Computed values

At the r²SCAN+rVV10 level, tetragonal perovskite O$_{3}$PbTi shows a crystal density of 7.96 g/cm3, a ΔE vs. competing phases of -40 meV/atom and a cohesion energy of 5.91 eV atom⁻¹. In the lab, it shows a density of 7.82 g/cm³ (macedonite, tetragonal perovskite).
According to r²SCAN, SmNiPdP$_{2}$ (samarium nickel palladium phosphide) (space group I$\bar{4}$m2) has a formation energy per atom of -1.02 eV atom⁻¹.
At the r²SCAN level, Li$_{2}$TiS$_{2}$ (lithium titanium sulfide) (space group P$\bar{3}$m1) shows a maximum on-site magnetic moment of 1.38 μ_B and a J$_{s}$ of 0.00 T.
According to an optimally tuned hybrid with spin-orbit coupling, LiYO2 (space group Pnma) has a computed band gap E$_{g}$ of 7.45 eV.
At the r²SCAN level, the Ra-Y-Pt compound RaYPt$_{2}$ (space group Pmmn) shows a formation energy per atom of -0.99 eV atom⁻¹.
At the PBEsol level, Si: silicon with 1 C, 2 O and 2 H added, structure f24a30 shows a ΔE vs. initial structure of -6.72 eV.
According to PET-MAD, the (010) surface plane of La-Ni-Al compound LaNiAl$_{2}$ (space group Cmcm) has a NH$_{3}$ dissociation TS energy from a machine-learning potential on structures it optimized of -0.24 eV, a MLIP molecular adsorption energy of NH$_{3}$ (MLIP-relaxed structures) of -0.77 eV and a dissociative adsorption energy of NH$_{3}$ with fragments on neighboring sites, relaxed and evaluated with a machine-learned potential of -1.95 eV.
According to r²SCAN+rVV10, Tl$_{2}$AlF$_{5}$ (thallium aluminum fluoride) (space group P4/mmm) has a crystal density of 6.24 g/cm3, a ΔE vs. competing phases of 25 meV/atom and a cohesion energy of 4.54 eV atom⁻¹.